| compound | symmetry | case | method | remark | result |
|---|---|---|---|---|---|
| hafnium oxide | Pca2_1, no. 29 | fluorine–zirconium complex (FO–ZrHf), charge 0, spin 1/2, on the O site with 3 Hf at a mean 2.10 Å, about C1 symmetry, nucleus: Hf with 7 O at 2.04 to 2.26 Å, 3.48 Å from the atom with the most spin | HSE06 | hardly checked against measurements for such a metal; the electron may be partly the host's own; the isotropic part lacks core polarization | A_iso(¹⁷⁷Hf) 8.07 MHz; ¹⁷⁷Hf anisotropic hyperfine parameter b (A∥ = a + 2b) -0.24 MHz |
| amorphous Al2O3 with fluorine, reconstructed | - | one impact of a neutral 25 eV Ar atom, incident along the normal, aimed at a point 0.1 Å from the highest Al atom, on a line that passes 0.84 Å from F 1.3 Å above the top and 0.10 Å from Al at the top, slab at 0 K | r2SCAN molecular dynamics | one trajectory, not a mean; a learned potential made the glass | maximum F recoil energy in the slab 12.47 eV |
| AbA BcB-stacked Janus bilayer WSSe (S-W-Se/Se-W-S) | - | at -4% biaxial strain, sites lettered from the bottom, anions in capitals | optB86b-vdW | not checked against measurements | change in electrostatic potential from the bottom vacuum to the top vacuum -20.6 mV; rigid-layer shear (C) mode frequency 14.1 1/cm; rigid-layer breathing mode frequency 26.1 1/cm; energy difference between the two topmost valence bands at K 29 meV; ΔV (electrostatic potential averaged over atomic sites, top layer − bottom layer) -17.9 mV |
| Si(100)-(2×1) with the dangling bond of each dimer atom saturated by H | - | band of the bend of CH bonded to two C (mixed with the C-C stretch of CH bonded to two C; the 2nd highest in wavenumber of 7 such; one mode per cell) at the reacting site after the step Si-H* + CoCp2 → Si-C5H5* + CoH(C5H5), 1.2 nm² cell | rev-vdW-DF2 | the product may have lower forms | vibrational frequency in the harmonic approximation 1274 1/cm |
| gas-phase ligand exchange between CuCl and GeH4 to form CuH and GeH3Cl | - | - | ωB97X-D3(BJ) | - | length of the first reactant's copper–chlorine bond undergoing reaction 2.08 angstrom; Cu–Cl Mayer bond order in the first reactant (reacting bond) 0.94; atomic charge of Cu in the first reactant from Hirshfeld population analysis 0.42 e; reacting Ge-H bond distance in reactant 2 1.53 angstrom; Ge–H Mayer bond order in the second reactant (reacting bond) 0.96; Ge Hirshfeld charge (reactant 2) 0.24 e |
| dititanium nitride | P4_2/mnm, no. 136 | gallium-on-titanium substitution (GaTi), rich limits set by the pure elements or spontaneous vacancies, ignoring other compounds | PBEsol on r2SCAN geometries | not checked against measurements | dissolution energy of Ga from bulk Ga (Ti-rich) 3.10 eV; dissolution energy of Ga from bulk Ga (N-rich) 0.89 eV |
| bulk diffusion of F in Rh | - | - | r2SCAN | this method missed its lab check | energy barrier for migration of the pair formed by F on a Rh site and a Rh vacancy 1.91 eV; diffusion barrier of interstitial F 1.04 eV |
| wurtzite GaN | P63mc | Ge on Ga's site next to a vacancy of Ga, net spin 1 μB at charge -1 and 0 μB at charge -2 | DD-r2SCAN | - | trap level E_t − E_v (2−/1−) 2.18 eV; trap depth E_c − E_t (2−/1−) 1.51 eV |
| Zn_Al at the Σ3 (112)[1-10] STGB in CsCl-type RhAl | - | most stable site, one solute atom per 0.87 nm² | r2SCAN | - | shortest Zn-Al distance from the solute 2.59 angstrom; shortest Zn-Rh distance from the solute 2.59 angstrom; Bader partial charge of the Zn impurity atom 0.29 e; Voronoi polyhedral volume of the Zn solute atom 13.9 Å^3 |
| surface reaction SiH2I2_ad → SiH2I_ad + I_ad on Si-terminated NiSi2(111) in the presence of 8.7 coadsorbed Cl per nm² | - | 1.15 nm² cell | RPBE//rev-vdW-DF2 | the surface itself rearranges; the layer rearranges into a higher form than its reference, and a lower one may exist; an adsorbed state may be short-lived; the barrier may be too high, as the path starts above the reactants' lowest state | E_a,rev (from separately adsorbed products) 0.97 eV |
| Ir(hfac)(CO)2 adsorbed on Ir(211) precovered with 7.7 O per nm² | - | 1.82 nm² cell, hfac: hexafluoroacetylacetonate | rev-vdW-DF2 | this method missed its lab check on clean surfaces | surface binding energy of the adsorbate, E_b (negative if bound) -1.40 eV |
| Zn-substituted AlAs (F-43m, 1.56% Zn occupancy on the Al site, 3.4×10²⁰ cm⁻³) | - | periodic array of neutral dopants, at the undoped r2SCAN lattice, no spin-orbit coupling | TASK on r2SCAN geometries | not checked against measurements | band velocity at E_F normalised to the undoped value after correction for band folding by the dopant array 0.91; Bloch spectral weight of the unfolded band at the Fermi level E_F 79 %; contribution of zinc orbitals to the band on the Fermi surface (FS) 3.7 %; host band weight on the substitution site before doping (at the Fermi surface) 0.2 % |
| amorphous oxide of In and Zn in the atomic ratio 2:1 | - | O atom (bonded to 2 In and 1 Zn at 2.01 to 2.15 Å), defect-free, quenched sample 6 | r2SCAN with semicore states | such values missed their lab check; a learned potential made the glass | ¹⁷O NMR quadrupolar coupling parameter C_Q 5.05 MHz |
| bare TiN(100) | - | N atom (in C2H6N; bonded to 2 C, and to Ti of the surface) of the adsorbed product of the step Sn(NMe2)4 → Sn(NMe2)3* + NMe2*, coverage 0.86 per nm² | r2SCAN ΔSCF on r2SCAN+rVV10 geometries | not checked against measurements; the product may have lower forms; the hole is probably overscreened in this small cell | Fermi-referenced nitrogen 1s binding energy plus the adsorbate-free surface's work function, minus the 1s binding energy of nitrogen bonded to 2 C and Sn in gaseous Sn(NMe2)4 -2.72 eV; final-state (screening) part of the N 1s shift (relative to N bonded to 2 C and Sn in gaseous Sn(NMe2)4, after adding the adsorbate-free surface's work function) -2.00 eV |
| the aqueous cleavage of the Ge-Ge bond of GeH(GeH3)(OH)-GeH3 (a cluster model of germanium) by NH2O⁻ | - | 3 further explicit waters, etchant at 1 mol/L, associative path | ωB97M-V/SMD//B3LYP-D4 | this method missed its lab check | E_el(reactant complex) − E_el(separated reactants) -54.5 kJ/mol; E_el(INT1, adduct) − E_el(separated reactants) -53.2 kJ/mol; relative electronic energy of the second intermediate (bond cleaved, new group at the center, separated reactants set to zero) -9.8 kJ/mol; electronic energy of the third saddle point (H transfer) relative to the separated-reactant limit 33.8 kJ/mol; ΔE_el(separated reactants → product complex) -45.4 kJ/mol |
| HfC | Fm-3m | Os on Hf's site | RPBE on r2SCAN geometries | not checked against measurements | solution energy of Os relative to bulk Os and bulk Hf 4.22 eV |
| interstitial N in the subsurface of Al/Ru-terminated RuAl(110) | - | 1.3 N atoms/nm², most stable site 2.15 to 4.3 Å deep | rev-vdW-DF2 | - | N height above the topmost atoms of the clean surface -3.11 angstrom; nearest N–Al separation 1.84 angstrom; nearest N–Ru separation 2.10 angstrom; AIM atomic charge q_N -1.63 e |
| CaTiO3 perovskite with 4 Ca→K and 4 Ti→Ta substitutions per 8 formula units | - | one quasi-random cell, stress-free | HSE06 on r2SCAN+rVV10 geometries | not checked against measurements; the perovskite cell's tilts and polarity may come from its cation order | formation energy relative to 0.5 perovskite CaTiO3 + 0.5 perovskite KTaO3 164.5 meV per formula unit |
| ordered AlSb0.75As0.25 | P-43m, no. 215 | selenium-on-antimony substitution (SeSb), an ordered alloy | DD-RSH-CAM + a hydrogenic model with r2SCAN's band mass | spin-orbit coupling matters here, and is left out; this method missed its lab check | trap level E_t − E_v (0/1+) 1.45 eV; trap depth E_c − E_t (0/1+) 0.02 eV |
| InF3(01-12) | - | ligand transfer F* + AlCl(CH3)2 → CH3* + AlFCl(CH3), which hands CH3 to a top In atom (originally bonded to 6 F; already with 2 CH3 in place of as many F), 1.17 nm² cell | rev-vdW-DF2//r2SCAN+rVV10 | not checked against measurements | initial-state adsorption energy E_ads (negative values indicate binding) -2.32 eV |
| clean β-Si3N4(0001) slab | - | surface Si atom (bonded to 3 N, and to C of the adsorbate; 0.2 Å below the adsorbate-free surface's top heavy atom) beside reacted SiMe2(NMe2)2 (split into C6H17N2Si (on N and Si) and H (on N)), coverage 0.67 per nm² | PBEsol ΔSCF on r2SCAN+rVV10 geometries | its lab check passed, but had no case like this; the surface is metastable, as it has a lower form; other products may be lower | binding energy E_b of the silicon 2p3/2 level with respect to the vacuum level of the surface without adsorbates (calibrated to one measured line) 106.12 eV; Si 2p3/2 relative binding energy (substrate line set to zero) -0.60 eV |
| amorphous oxide of Ga and Zn in the atomic ratio 2:1 | - | Ga atom (bonded to 5 O; 3.31 Å from the defect) at an O vacancy holding one H (charge -1; as H on metal; the missing O was bonded to 2 Ga and 1 Zn; nearest metals Ga at 1.4 Å, Zn at 1.8 Å, Ga at 2.2 Å, Ga at 3.1 Å and Ga at 3.2 Å) | r2SCAN | not checked against measurements; a learned potential made the glass; metals trap two of the electrons; without the cell's charged background, about 0.2 eV higher per unit of positive charge; with the core hole its sign may differ | ΔE_B(Ga 1s, initial state) with respect to the pristine-film Ga average -0.19 eV; defect-induced initial-state shift in the Ga 1s binding energy of the same atom -0.04 eV |
| α-Ga2O3 (R-3c) containing 1.3×10²¹ cm⁻³ substitutional Ti on Ga sites (3.12% site fraction) | - | periodic array of neutral dopants, at the undoped r2SCAN lattice, site symmetry 1, no spin-orbit coupling | TASK on r2SCAN geometries | not checked against measurements; another form is close in energy, and other methods may prefer it | zone-folding-corrected conduction-band group velocity relative to the undoped band's, at the Fermi level that one electron per dopant would give 0.97; spectral weight of the unfolded conduction band at the hypothetical E_F for n = N_dopant 95 %; Ti-derived fraction of the conduction band (CB) at the nominal Fermi level for one electron per impurity 2.1 %; wavefunction weight of the undoped conduction band on the replaced atom, at the nominal Fermi level for one electron per impurity atom 1.7 % |
| wurtzite GaN with Zn on 4.17% of the cation sites and Sn on 4.17% of the cation sites | - | stress-free, one quasi-random Ga44Zn2Sn2N48 cell, uniform polarization reversal through the layered hexagonal structure | HSE06 on r2SCAN+rVV10 geometries | - | calculated energy band gap (at the transition state) 2.49 eV |